rev-vdW-DF2 run on ZrCrGe in P31m finished: density of states N(E) averaged over approximately E_F ± 0.4 eV = 0.667 states/eV per atom, spin polarization P close to the Fermi level = 2.67 %, largest local spin magnetic moment μ_spin = 1.966 μB
OFR2 run on tetragonal Hf2SnSb3 in #115 finished: density of states N(E) averaged over approximately E_F ± 0.4 eV = 0.353 states/eV per atom
rev-vdW-DF2 run on tetragonal TaMoN in #129, arsenic at the nitrogen position, 6.25% As finished: density of states N(E) averaged over approximately E_F ± 0.4 eV = 0.296 states/eV per atom
MS-B86bl run on LaRh6Sn4 in P-6m2 finished: density of states N(E) averaged over approximately E_F ± 0.4 eV = 0.483 states/eV per atom
r2SCAN-L run on cubic Fr2CuF6 in #225, silver at the copper position, 1 in 4 (remark: doubtful: the cells may differ in a second way, such as a distortion that only some of them made, so their differences needn't come from the stated change) finished: density of states N(E) averaged over approximately E_F ± 0.4 eV = 0.332 states/eV per atom, spin polarization P close to the Fermi level = 71.12 %
HSE06 run on rhombohedral Hf7TiC8 in #166, tungsten at the hafnium position (site 2 of 4), 1 in 21 finished: density of states N(E) averaged over approximately E_F ± 0.4 eV = 0.128 states/eV per atom
r2SCAN run on CaMn4Ge6 in I-42m finished: density of states N(E) averaged over approximately E_F ± 0.4 eV = 0.515 states/eV per atom, spin polarization P close to the Fermi level = -31.58 %, largest local spin magnetic moment μ_spin = 2.344 μB
PBEsol run on monoclinic ScCu9In2 in #12, neutral indium vacancy, 36-atom cell finished: density of states N(E) averaged over approximately E_F ± 0.4 eV = 0.464 states/eV per atom
PBEsol run on L21 TaCo2Ga, zirconium at the tantalum position, 1 in 8 finished: density of states N(E) averaged over approximately E_F ± 0.4 eV = 0.536 states/eV per atom, spin polarization P close to the Fermi level = 4.99 %
AM05 run on orthorhombic Ti2WPd3Ge3 in #38, neutral germanium vacancy (next to 6 Pd, 2 Ti and 1 W), 36-atom cell finished: density of states N(E) averaged over approximately E_F ± 0.4 eV = 0.726 states/eV per atom
r2SCAN+D3(BJ)-ATM run on hexagonal BaSr2Ga2Al3 in #194, thallium at the gallium position, 1 in 8 finished: density of states N(E) averaged over approximately E_F ± 0.4 eV = 0.376 states/eV per atom
vdW-DF-cx run on orthorhombic YPt5Pd2 in #55, zinc at the palladium position, 1 in 8 finished: density of states N(E) averaged over approximately E_F ± 0.4 eV = 0.938 states/eV per atom
PBEsol run on Sc4NS in C2/m, P substituting for S, 1 in 6 finished: density of states N(E) averaged over approximately E_F ± 0.4 eV = 0.659 states/eV per atom
HISS run on hexagonal Zr5Ge3N in #193, neutral nitrogen vacancy, 36-atom cell finished: density of states N(E) averaged over approximately E_F ± 0.4 eV = 0.356 states/eV per atom
PBEsol run on orthorhombic Mg2PtPd in #65, gold at the platinum position, 25% Au finished: density of states N(E) averaged over approximately E_F ± 0.4 eV = 0.258 states/eV per atom
r2SCAN run on cubic SrPbCrReO6 in #216 (remark: doubtful) finished: density of states N(E) averaged over approximately E_F ± 0.4 eV = 0.230 states/eV per atom, spin polarization P close to the Fermi level = -99.35 %, largest local spin magnetic moment μ_spin = 2.569 μB
PBEsol run on La2BiO2 in I4/mmm, F substituting for O, 1 in 10 finished: density of states N(E) averaged over approximately E_F ± 0.4 eV = 0.180 states/eV per atom
LDA run on monoclinic Ba6NO3F2 in #12, neutral oxygen vacancy (site 1 of 2), 36-atom cell finished: density of states N(E) averaged over approximately E_F ± 0.4 eV = 0.255 states/eV per atom
HSE06 run on trigonal In2GeSTe2 in #156 finished: density of states N(E) averaged over approximately E_F ± 0.4 eV = 0.223 states/eV per atom
LDA run on Ca3Al4Sn2 in P31m, Mg substituting for Sn, 1 in 6 finished: density of states N(E) averaged over approximately E_F ± 0.4 eV = 0.390 states/eV per atom
r2SCAN run on monoclinic SnSi3 in #12, neutral tin antisite on the silicon site (site 2 of 3), 32-atom cell finished: density of states N(E) averaged over approximately E_F ± 0.4 eV = 0.141 states/eV per atom
r2SCAN+SOC run on monoclinic Ag6Sn5 in #12, neutral silver vacancy (12-fold site), 33-atom cell finished: density of states N(E) averaged over approximately E_F ± 0.4 eV = 0.348 states/eV per atom
PBEsol run on tetragonal Nb2WCrC2 in #99 finished: density of states N(E) averaged over approximately E_F ± 0.4 eV = 0.511 states/eV per atom
MN12-L run on TiNi4Cu in F-43m finished: density of states N(E) averaged over approximately E_F ± 0.4 eV = 0.625 states/eV per atom
PBEsol run on hexagonal Y3Rh3In2 in #193, neutral yttrium vacancy, 32-atom cell finished: density of states N(E) averaged over approximately E_F ± 0.4 eV = 0.646 states/eV per atom
rev-vdW-DF2 run on La6AgGa in C2/m, Cu substituting for Ag, 1 in 4 finished: density of states N(E) averaged over approximately E_F ± 0.4 eV = 1.093 states/eV per atom
r2SCAN run on hexagonal BaRh2In9 in #191, cadmium at the indium position (10-fold site), 1 in 18 finished: density of states N(E) averaged over approximately E_F ± 0.4 eV = 0.239 states/eV per atom
TPSS run on CrFe2Ga in F-43m (remark: doubtful) finished: density of states N(E) averaged over approximately E_F ± 0.4 eV = 0.824 states/eV per atom, spin polarization P close to the Fermi level = -19.78 %, largest local spin magnetic moment μ_spin = 2.564 μB
HSE03 run on hexagonal Hf3B2Bi in #194 (remark: doubtful) finished: density of states N(E) averaged over approximately E_F ± 0.4 eV = 0.332 states/eV per atom
PBEsol run on tetragonal Ti2VAu in #131, neutral titanium vacancy, 32-atom cell finished: density of states N(E) averaged over approximately E_F ± 0.4 eV = 1.119 states/eV per atom, spin polarization P close to the Fermi level = 0.65 %, net spin magnetisation per cell = 0.924 μB, largest local spin magnetic moment μ_spin = 0.311 μB
PBEsol run on monoclinic Sn3Ge2 in #8, neutral tin vacancy (site 2 of 6), 30-atom cell finished: density of states N(E) averaged over approximately E_F ± 0.4 eV = 0.303 states/eV per atom
PBEsol run on MgLaSb2 in P4/nmm, neutral La vacancy, 64-atom cell finished: density of states N(E) averaged over approximately E_F ± 0.4 eV = 0.458 states/eV per atom